Calculated properties

At the HSE06 hybrid DFT level, CdCs2GeS4 [I-4] shows a bulk elastic modulus of 27 GPa.
At the DFT (PBEsol) level, Be2Hg2MgS5 [Imm2] shows an average electron effective mass of 0.18 mₑ.
According to r2SCAN meta-GGA, PtPb [P63/mmc] has a calculated E_gap of 0.00 eV.
At the DFT (PBEsol) level, AgI2K2ORb [I4mm] shows an elastic stiffness constant C11 of 18.97 GPa, an elastic stiffness constant C12 of 2.70 GPa, an elastic stiffness constant C13 of 8.49 GPa, an elastic stiffness constant C33 of 35.34 GPa and an elastic stiffness constant C44 of -4.61 GPa.